When SiC (P63/mmc) is calculated with DFT-PBEsol, the density of states within about 0.2 eV of the Fermi level is 0.117 states/eV per atom and the energy relative to the R3m structure is 708.0 meV/atom.